[LAK on r²SCAN geometries] InGaZnO4 in the amorphous phase, O atom (bonded to 1 In, 1 Ga and 2 Zn; to 1 In, 1 Ga and 1 Zn without the defect; 2.56 Å from the defect) at an O vacancy (charge +2; the missing O was bonded to 1 In and 3 Zn; nearest metals Zn at 2.0 Å, Zn at 2.1 Å, In at 2.3 Å, Zn at 2.6 Å and In at 3.2 Å) (remark: such values missed their lab check; a learned potential made the glass): quadrupole coupling C_Q of ¹⁷O = 2.49 MHz